DFT results

formula & space group & case & theory & remark & substitutional energy [eV] \\
\hline
IrRh7 & Fm-3m & Co substituting for Ir, 1 in 4 & MACE-MPA-0 (machine-learned potential) & - & 0.20 \\
I2Mg2Se & - & Sb substituting for Se (Sb_{Se}) in a sheet, 1-in-7 replacement & WC & doubtful: it includes the strain energy of another functional's geometry & 3.15 \\
CFe3Zn & Pm-3m, cubic & Au substituting for Zn (Au_{Zn}), 1-in-8 replacement & DFT-PBEsol & - & 0.72 \\
MoSi2-type Ti2Pd & I4/mmm & Si substituting for Ti, 1 in 18 & DFT (r2SCAN) & - & -0.43 \\
In2N4ScY & C2/m, monoclinic & Hf substituting for Sc (Hf_{Sc}), 1-in-4 replacement & MS0 & doubtful: it includes the strain energy of another functional's geometry & 0.67 \\
trigonal Cl6InNa3 & - & Br substituting for Cl (Br_{Cl}), 1-in-24 replacement & vdW-DF2 & doubtful: it includes the strain energy of another functional's geometry & 0.43 \\
SrGa4O7 & C2/c & Ti substituting for Ga (site 1 of 2), 1 in 8 & DFT (r2SCAN) & - & -2.13 \\
AlCTi3 & C2/m, monoclinic & Sb substituting for Ti (Sb_{Ti}), 1-in-21 replacement & hybrid DFT (HSE06) & - & 4.14 \\
AlHfPt & P-62m, hexagonal & Pd substituting for Pt (Pd_{Pt}) (next to 3 Al and 6 Hf), 1-in-9 replacement & DFT-PBEsol & - & 0.85 \\
CN4Ti8 & P-4m2, tetragonal & W substituting for Ti (W_{Ti}) (site 1 of 4), 1-in-16 replacement & DFT (r2SCAN) & - & 1.87 \\
H3Sn2PCO3Cl2 & P-1 & Si substituting for P, 1 in 4 & hybrid DFT (HSE06) & doubtful: it includes the strain energy of another functional's geometry & 0.92 \\
HfTi4Mo3Si8 & Pmm2 & Ge substituting for Si (site 2 of 4), 1 in 16 & DFT-PBEsol & - & 0.23 \\